Computed values

reaction C2H2* → 2 CH* on Mo/N-terminated β-Mo2N(001) by RPBE//rev-vdW-DF2 (remark: not checked against measurements) -> reaction energy (each species adsorbed separately) -1.07 eV
α-cristobalite SiO2(101) with 4.9 single silanols per nm², reaction O-Hf(C5H5)(NMe2)2* + O3 → O-Hf(NMe2)2(C5H5O3)* (oxidant's insertion; following O-H* + HfCp(NMe2)3 → O-Hf(C5H5)(NMe2)2* + HNMe2; the grafted Hf is bonded to one O of the surface), 1.63 nm² cell by r2SCAN+rVV10 (remark: not checked against measurements) -> reaction energy (from the separated reactants to the product) -0.84 eV, reaction energy (from the separated reactants to the product, at the best site found) -1.06 eV
bare TiN(100), reaction [CH3O]* + Ru(PhEt)(Et-chd) → [CH3O]Ru(PhEt)* + Et-chd (Ru(PhEt)(Et-chd) = (1-ethyl-1,4-cyclohexadiene)(ethylbenzene)ruthenium) at a full inhibitor layer of trimethoxy(propyl)silane (bound by Si(nPr)(OMe)3 → SiC5H13O2* + CH3O*; 1.7 per nm²), less one molecule per cell,, 1.78 nm² cell by optB88-vdW//r2SCAN+rVV10 (remark: not checked against measurements; the separated products may be too high) -> reaction energy (from the separated reactants to the separated products) 2.06 eV
reaction Ti(C2H5)(CH3)Cl2* + H* → Ti(CH3)Cl2* + C2H6* on Al-terminated γ-TiAl(110) by RPBE//rev-vdW-DF2 (remark: this method puts whole depositions too far uphill; may include the slab's own magnetism) -> reaction energy (each species adsorbed separately) -0.41 eV
reaction MoH2Cp2* → MoH2(cyclo[CCHCHCHCH])(Cp)* + H* on Si-terminated hexagonal MoSi2(10-11) by r2SCAN+rVV10//rev-vdW-DF2 (remark: this method puts whole depositions too far uphill) -> reaction energy (each species adsorbed separately) -1.73 eV
the reaction SiCl2SiCl3* → SiCl3* + SiCl2* on Si-terminated NbSi2(10-12) by RPBE//rev-vdW-DF2 (remark: not checked against measurements) -> reaction energy (each species adsorbed separately) -0.23 eV
Langmuir–Hinshelwood step EtCp_ad + O_ad → cyclo[C(CHCH3)CHCHCHCH]_ad + OH_ad on Ru(0001) by r2SCAN+rVV10//rev-vdW-DF2 (remark: not checked against measurements) -> reaction energy (each species adsorbed separately) 0.13 eV
amorphous HfO2 with 6.7 OH/nm², reaction PH3 → PH2* + H*, 1.19 nm² surface unit cell by HSE06-D3(BJ)//r2SCAN+rVV10 (remark: not checked against measurements; one patch of a glass that a learned potential made; other bonds change too) -> reaction energy (from the separated reactants to the adsorbed products) 1.07 eV
Al(CH3)F2* → AlF2* + CH3* on Mo(110) by RPBE//rev-vdW-DF2 (remark: this method puts whole depositions too far uphill) -> reaction energy (each species adsorbed separately) -0.11 eV
bare W(110) surface, reaction HfI4 → HfI3* + I* at a full inhibitor layer of pyridine (bound by pyridine → C5H4N* + ½ H2; 4.7 per nm²), 1.48 nm² surface unit cell by optB88-vdW//r2SCAN+rVV10 (remark: not checked against measurements; the inhibitors move aside, over an unknown barrier) -> reaction energy (from the separated reactants to the adsorbed products) 0.16 eV
surface reaction CH3N(CH3)CH2CH2NCH3_ads → CH3NCH2CHN(CH3)CH3_ads + H_ads on NiSi(111), Ni/Si termination by r2SCAN+rVV10//rev-vdW-DF2 (remark: not checked against measurements) -> reaction energy (each species adsorbed separately) -0.65 eV
SiC(CH3)(NCH3)2_ads → Me-amd_ads + Si_ads on the (111) face of Ir, Me-amd: N,N'-dimethylacetamidinate by optB88-vdW//rev-vdW-DF2 (remark: not checked against measurements) -> reaction energy (each species adsorbed separately) -2.82 eV
reaction Sc(C2H5)Cp2* → ScCp2* + C2H5* on Al/Sc-terminated Al3Sc(111) by r2SCAN+rVV10//rev-vdW-DF2 (remark: this method puts whole depositions too far uphill) -> reaction energy (each species adsorbed separately) -0.54 eV
surface reaction Ni(C2H5)Cl(ads) + H(ads) → NiCl(ads) + C2H6(ads) on Al/Ni-terminated NiAl(110) by r2SCAN+rVV10//rev-vdW-DF2 (remark: this method puts whole depositions too far uphill) -> reaction energy (each species adsorbed separately) 0.04 eV
the reaction CH3CH(CH3)CH3* → CH3CH(CH2)CH3* + H* on Al-terminated RuAl(100) by r2SCAN+rVV10//rev-vdW-DF2 (remark: not checked against measurements) -> reaction energy (each species adsorbed separately) 0.34 eV
amorphous TiO2 with 4.1 OH/nm², reaction O-H* + Hf(NMe2)4 → O-Hf(NMe2)3* + HNMe2 (Hf(NMe2)4 = tetrakis(dimethylamido)hafnium) at a full inhibitor layer of 3-hexyne (bound by hexyne + H* → C6H11*; 2.7 per nm²), less one molecule per cell,, 1.46 nm² surface unit cell by HSE06-D3(BJ)//r2SCAN+rVV10 (remark: not checked against measurements; one patch of a glass that a learned potential made; the separated products may be too high) -> reaction energy (from the separated reactants to the separated products) -1.87 eV